DFT results

With DFT (LDA), we obtain for the (11-20) surface of hexagonal NaBeP [P-6m2, hexagonal] (t<sub>film</sub> = 9.1 Å) an E<sub>vac</sub> − E<sub>VBM</sub> of 4.1 eV. Calculations on the (11-20) surface of rhombohedral KBiSSe [R3m, rhombohedral] (t<sub>film</sub> = 10.4 Å) with DFT (r2SCAN) yield an E<sub>vac</sub> − E<sub>VBM</sub> of 4.7 eV. With hybrid DFT (HSE06), we obtain for the (10-10) surface of NiAs-type BaO (t<sub>film</sub> = 16.2 Å) an E<sub>vac</sub> − E<sub>VBM</sub> of 2.4 eV. As measured, BaO (Fm-3m) has an ionisation energy of 5 eV (photoemission threshold). With DFT (PBEsol), we obtain for the (001) surface of monoclinic SrTeO<sub>4</sub> [C2/c, monoclinic] (t<sub>film</sub> = 6.2 Å) an E<sub>vac</sub> − E<sub>VBM</sub> of 6.1 eV. With hybrid DFT (HSE06), we obtain for the (001) surface of triclinic Sc<sub>2</sub>GeTe<sub>4</sub> [P-1, triclinic] (t<sub>film</sub> = 19.2 Å) an E<sub>vac</sub> − E<sub>VBM</sub> of 5.2 eV. Calculations on a two-dimensional (2D) nanosheet of trigonal La<sub>2</sub>GeI<sub>2</sub> [P-3m1, trigonal] (3-layer stack) with r2SCAN+D3(BJ) yield an E<sub>vac</sub> − E<sub>VBM</sub> of 5.1 eV. With HISS+SOC, we obtain for the (11-20) surface of AuCuGa2O4 [P-6m2] (4.5 Å film) an E<sub>vac</sub> − E<sub>VBM</sub> of 5.4 eV. With DFT (PBEsol), we obtain for the (100) surface of monoclinic SrSnS<sub>2</sub> [P2<sub>1</sub>/m, monoclinic] (t<sub>film</sub> = 12.6 Å) an E<sub>vac</sub> − E<sub>VBM</sub> of 4.5 eV. With hybrid DFT (HSE06), we obtain for the (110) surface of tetragonal ordered HgS<sub>0.5</sub>Se<sub>0.5</sub> [I-42d, tetragonal] (t<sub>film</sub> = 10.6 Å) an E<sub>vac</sub> − E<sub>VBM</sub> of 5.9 eV. With DFT (PBEsol), we obtain for the (100) surface of orthorhombic Sc<sub>2</sub>S<sub>2</sub>Se [Immm, orthorhombic] (t<sub>film</sub> = 11.1 Å) an E<sub>vac</sub> − E<sub>VBM</sub> of 5.1 eV. Calculations on the (100) surface of tetragonal Mg<sub>2</sub>CdZnO<sub>4</sub> [I-42m, tetragonal] (t<sub>film</sub> = 7.1 Å) with r2SCAN+D3(BJ)-ATM yield an E<sub>vac</sub> − E<sub>VBM</sub> of 6.2 eV. With HSE06+D3, we obtain for a two-dimensional (2D) nanosheet of triclinic H<sub>3</sub>CdSI<sub>3</sub> [P1, triclinic] (2-layer stack) (remark: doubtful) an E<sub>vac</sub> − E<sub>VBM</sub> of 5.9 eV. With HISS+SOC, we obtain for the (100) surface of stannite Ag<sub>2</sub>CdGeSe<sub>4</sub> (t<sub>film</sub> = 5.9 Å) an E<sub>vac</sub> − E<sub>VBM</sub> of 6.4 eV. With HISS, we obtain for the (110) surface of monoclinic Sr<sub>2</sub>CaIn<sub>2</sub>As<sub>4</sub> [C2/m, monoclinic] (t<sub>film</sub> = 8.1 Å) an E<sub>vac</sub> − E<sub>VBM</sub> of 4.6 eV. Calculations on the (110) surface of ZnCN2 [I-42d] (9.3 Å film) with HISS yield an E<sub>vac</sub> − E<sub>VBM</sub> of 7.4 eV. With DFT (r2SCAN), we obtain for the (110) surface of Al2PSb [I-42d] (8.2 Å film) an E<sub>vac</sub> − E<sub>VBM</sub> of 5.5 eV.